Calculated properties

Compound  Case  Method  Remark  Bader charge of the reacting Ru atom at the transition state [e]  Bader charge of the reacting O atom at the transition state [e]  Bader charge of the reacting Mo atom at the transition state [e]  Bader charge of the reacting Cl atom at the transition state [e]
pristine Ru(0001)  reaction [C2H3O2]* + MoO2Cl2 → Cl* + [C2H3O2]MoO2Cl* at a full inhibitor layer of acetic acid (bound by AcOH → C2H3O2* + ½ H2; 7.6 per nm²), lateral cell area: 1.57 nm²  r2SCAN+rVV10  an unconfirmed saddle  0.25  -1.19  2.44  -0.54